- molybdenite (MoS$_2$) (P6$_3$/mmc), $\mathrm{Si_{S}}$ center: DD-RSH-CAM (remark: not converged with the cell's size) transition level above valence band (0/-1) 0.47 eV, transition level below conduction band (0/-1) 1.00 eV
- ceria (CeO2) (Fm-3m), Ge on Ce's site: HSE06 hybrid DFT (remark: r2SCAN misplaces the host's 4f levels; the host's gap may be too narrow) transition level above valence band (+4/+3) 0.79 eV, transition level below conduction band (+4/+3) 2.84 eV, transition level above valence band (+3/+2) 1.20 eV, transition level below conduction band (+3/+2) 2.43 eV, transition level above valence band (+2/0) 1.46 eV, transition level below conduction band (+2/0) 2.17 eV
- β-Ga2O3 (C2/m), Re on Ga's site, in its lowest form at each charge: r2SCAN meta-GGA (remark: not checked against measurements) transition level above valence band (+2/+1) 1.13 eV, pressure coefficient of the transition level's height above the valence band (+2/+1) 3 meV/GPa, pressure coefficient of the transition level's depth below the conduction band (+2/+1) 42 meV/GPa
- zircon-type HfSiO$_4$, $\mathrm{Ge_{Hf}}$ center, in its lowest form at each charge: DD-r2SCAN (remark: not checked against measurements) transition level above valence band (0/-2) 4.97 eV, pressure coefficient of the transition level's height above the valence band (0/-2) 63 meV/GPa, pressure coefficient of the transition level's depth below the conduction band (0/-2) -39 meV/GPa
- O interstitial defect in amorphous InGaZnO$_4$, at a site where it rests at charge 0 as a peroxide ion, with O bonded to Ga at 1.88 Å, Zn at 1.98 Å, and O bonded to Zn at 2.02 Å, In at 2.45 Å: HSE06 hybrid DFT (remark: a learned potential made the glass; not checked against measurements, and a related check on crystals missed; one site in one model; includes a lasting rearrangement of the glass) transition level above valence band (0/-2) 1.39 eV
- copper oxide Cu$_2$O (Pn$\bar{3}$m), $\mathrm{Si_{Cu}}$ center: r2SCAN with HSE06 band edges + a hydrogenic model with r2SCAN's band mass (remark: spin-orbit coupling matters here, and is left out) transition level above valence band (+1/0) 1.88 eV, transition level below conduction band (+1/0) 0.15 eV
- wurtzite GaN (P63mc), interstitial H next to interstitial H, in its lowest form at each charge: r2SCAN meta-GGA (remark: the pair may not be bound; not checked against measurements) transition level above valence band (+2/0) 1.21 eV, pressure coefficient of the transition level's height above the valence band (+2/0) -24 meV/GPa, pressure coefficient of the transition level's depth below the conduction band (+2/0) 60 meV/GPa
- Si on an outer site of N in free-standing monolayer WSi2N4: r2SCAN+rVV10 (remark: a shallow level, mostly set by the cell's size; depends on the cell's size; such values missed their lab check) transition level above valence band (0/-1) 0.38 eV, transition level below conduction band (0/-1) 1.86 eV, transition level relative to the vacuum level (0/-1) -4.84 eV
- Hf-substitutional Fe in freestanding ML 1T-HfS$_2$: r2SCAN+rVV10 (remark: such values missed their lab check) transition level above valence band (+1/0) 0.00 eV, transition level below conduction band (+1/0) 1.62 eV, transition level relative to the vacuum level (+1/0) -6.70 eV, transition level above valence band (0/-1) 0.53 eV, transition level below conduction band (0/-1) 1.10 eV, transition level relative to the vacuum level (0/-1) -6.18 eV
- bixbyite Dy$_2$O$_3$, $\mathrm{Si_{O}}$ center: G₀W₀@r2SCAN + r2SCAN relaxation energies (remark: an unsure finite-size correction; a charge may not be stable; the host's gap may be too narrow; the carriers probably lie mostly on the host's atoms; not converged with the cell's size; not checked against measurements; 4f levels left out) transition level above valence band (+5/+4) 2.08 eV
- ZrO2 (P42/nmc), Pd on Zr's site: HSE06 hybrid DFT (remark: less sure for a partly filled d or f shell; the host's gap may be too narrow) transition level above valence band (+2/0) 1.80 eV, transition level below conduction band (+2/0) 3.93 eV, transition level above valence band (0/-2) 2.51 eV, transition level below conduction band (0/-2) 3.23 eV, transition level above valence band (-2/-3) 3.86 eV, transition level below conduction band (-2/-3) 1.87 eV
- alpha-quartz SiO2 (P3221), C on Si's site, net spin 1 μB at charge +1 and 0 μB at charge 0: DD-r2SCAN transition level above valence band (+1/0) 2.67 eV, transition level below conduction band (+1/0) 7.91 eV
- Re on Mo's site beside an adatom of H in free-standing monolayer 2H-MoTe2: rev-vdW-DF2 (remark: the same atoms are lower as another defect; such values missed their lab check) transition level above valence band (0/-1) 1.03 eV, transition level below conduction band (0/-1) 0.08 eV, transition level relative to the vacuum level (0/-1) -4.05 eV
- monoclinic HfO$_2$, $\mathrm{Se_{O}}$ center, on the O site with 3 Hf neighbours at a mean 2.08 Å, net spin 0 μB at charge +2 and 1 μB at charge +1: r2SCAN meta-GGA (remark: it has rearranged away from the named sites; one charge is never the lowest (negative U); this method missed its lab check) transition level above valence band (+2/+1) 1.67 eV, transition level below conduction band (+2/+1) 2.92 eV
- Ga_W point defect in suspended monolayer 2H-WS$_2$: dielectric-dependent range-separated hybrid r2SCAN (remark: such values missed their lab check) transition level above valence band (-1/-2) 2.58 eV, transition level below conduction band (-1/-2) 0.34 eV, transition level relative to the vacuum level (-1/-2) -3.85 eV
- selenium vacancy in an isolated 2H-phase WSe$_2$ monolayer stretched biaxially by 2%: HSE06 hybrid DFT (remark: such values missed their lab check) transition level above valence band (0/-1) 1.62 eV, transition level below conduction band (0/-1) 0.17 eV, transition level relative to the vacuum level (0/-1) -3.94 eV
- Re on Zr's site in free-standing monolayer ZrNCl (β): dielectric-dependent range-separated hybrid r2SCAN (remark: such values missed their lab check) transition level above valence band (+2/+1) 1.22 eV, transition level below conduction band (+2/+1) 2.66 eV, transition level relative to the vacuum level (+2/+1) -6.75 eV
- wurtzite AlN (P63mc), Cd on Al's site, net spin 1 μB at charge 0 and 0 μB at charge -1: r2SCAN meta-GGA (remark: this method missed its lab check) transition level above valence band (0/-1) 0.63 eV, transition level below conduction band (0/-1) 4.27 eV
- W on Zr's site in free-standing monolayer 1T-ZrSe2: r2SCAN+rVV10 + spin-orbit coupling (remark: such values missed their lab check) transition level above valence band (+2/+1) -0.30 eV, transition level below conduction band (+2/+1) 0.99 eV, transition level relative to the vacuum level (+2/+1) -6.13 eV, transition level above valence band (+1/0) 0.01 eV, transition level below conduction band (+1/0) 0.68 eV, transition level relative to the vacuum level (+1/0) -5.82 eV
- α-Al$_2$O$_3$, $\mathrm{Au_{i}}$ center, net spin 0 μB at charge +5 and 1 μB at charge +4: r2SCAN meta-GGA (remark: the same atoms are lower as another defect; one charge is never the lowest (negative U); an unsure charge correction; one charge would lose its carrier to a band; this method missed its lab check) transition level above valence band (+5/+4) -0.48 eV, transition level below conduction band (+5/+4) 7.63 eV
- free-standing h-BN monolayer with an Cl adatom: HSE06 hybrid DFT (remark: such values missed their lab check) transition level above valence band (+1/0) -0.26 eV, transition level relative to the vacuum level (+1/0) -6.83 eV, transition level above valence band (0/-1) 2.21 eV, transition level relative to the vacuum level (0/-1) -4.36 eV
- zinc-blende AlP, $\mathrm{Zr_{Al}}$ center: r2SCAN with HSE06 band edges + a polaron self-interaction correction (remark: less sure for a partly filled d or f shell; this method missed its lab check) transition level above valence band (+1/0) 1.70 eV, transition level below conduction band (+1/0) 0.58 eV
- a vacancy of As in free-standing monolayer arsenene (buckled honeycomb): r2SCAN+rVV10 (remark: depends on the cell's size; such values missed their lab check) transition level above valence band (+1/0) 0.07 eV, transition level below conduction band (+1/0) 1.85 eV, transition level relative to the vacuum level (+1/0) -5.60 eV
- O$_2$ occupying one S site in an unsupported 1T-phase PtS$_2$ monolayer: dielectric-dependent range-separated hybrid r2SCAN (remark: such values missed their lab check) transition level above valence band (+1/0) 0.15 eV, transition level below conduction band (+1/0) 3.01 eV, transition level relative to the vacuum level (+1/0) -7.11 eV, transition level above valence band (0/-1) 2.94 eV, transition level below conduction band (0/-1) 0.22 eV, transition level relative to the vacuum level (0/-1) -4.33 eV
- B4 ZnO, $\mathrm{K_{i}}$ center: r2SCAN with HSE06 band edges + a hydrogenic model with r2SCAN's band mass (remark: a lower state may be missing; the host's gap may be too narrow) transition level above valence band (+1/0) 2.51 eV, transition level below conduction band (+1/0) 0.03 eV
- rhombohedral YOF (R-3m), Si on O's site: r2SCAN with HSE06 band edges (remark: a charge may not be stable; an unsure finite-size correction; the carriers may be the host's own; the host's gap may be too narrow; the carriers probably lie mostly on the host's atoms) transition level above valence band (-3/-4) 6.60 eV, transition level below conduction band (-3/-4) 0.04 eV
- zinc-blende Si$_{0.5}$Ge$_{0.5}$, $\mathrm{Ge_{i}}$ center, an ordered alloy, net spin 1 μB at charge +1 and 0 μB at charge 0, in a metastable form at charge +1: DD-r2SCAN (remark: one charge is never the lowest (negative U); the same atoms are lower as another defect) transition level above valence band (+1/0) 0.15 eV, transition level below conduction band (+1/0) 0.94 eV
- rhombohedral AlF$_3$, $\mathrm{As_{Al}}$ center: HSE06 hybrid DFT (remark: a charge may not be stable; the host's gap may be too narrow) transition level above valence band (0/-1) 8.71 eV, transition level below conduction band (0/-1) 1.82 eV, transition level above valence band (-1/-2) 8.94 eV, transition level below conduction band (-1/-2) 1.60 eV
- β-Si3N4 (P63/m), Ti on Si's site, net spin 0 μB at charge 0 and 1 μB at charge -1: HISS (remark: this method missed its lab check) transition level above valence band (0/-1) 3.75 eV, transition level below conduction band (0/-1) 2.87 eV
- diamond cubic Si (Fd-3m), Ga on Si's site next to Pt on Si's site, net spin 1 μB at charge 0 and 0 μB at charge -1: HSE06 hybrid DFT (remark: the spin is unsure) transition level above valence band (0/-1) 0.74 eV, transition level below conduction band (0/-1) 0.40 eV
- 4H-SiC (P6$_3$mc), $\mathrm{Au_{Si}}$ center, on the 2b site with 4 C neighbours at a mean 1.89 Å: r2SCAN with HSE06 band edges (remark: spin-orbit coupling matters here, and is left out; less sure for a partly filled d or f shell; an unsure finite-size correction; the host's gap may be too narrow) transition level above valence band (-2/-3) 2.81 eV, transition level below conduction band (-2/-3) 0.32 eV
- zircon (ZrSiO$_4$), $\mathrm{Ga_{Zr}}$ center: G₀W₀@r2SCAN + r2SCAN relaxation energies (remark: a charge may not be stable; an unsure finite-size correction; the carriers may be the host's own; the host's gap may be too narrow; a doubtful quasiparticle; not converged with the cell's size; not checked against measurements) transition level above valence band (-2/-3) 6.58 eV